First-principles data

- Si dangling bond with mixed back-bonding (two O, one Si) near SiO2-covered Si(111), 1.4 Å from interface 1 on the amorphous SiO2 side: TASK (remark: one site in one model; the same calculation in HSE06 missed its lab check) transition level above valence band of Si (+1/0) 0.33 eV
- Si_2O≡Si• defect near the interface of the La-doped HfO2/SiO2/Si(001) stack, distance from interface 1 0.5 Å, within Si, upper (001) face adjoining SiO2: r2SCAN (remark: one site in one model; one charge is only metastable; the same calculation in HSE06 failed its lab check) transition level above valence band of Si (+1/0) -0.06 eV, transition level above valence band of Si (0/-1) 0.86 eV